HSE06 + SOC predicts that Cu₄SnP₁₀ [R3m] has an undoped Seebeck coefficient at 600 K of -490 μV K⁻¹ and an undoped Seebeck coefficient at 900 K of -356 μV K⁻¹.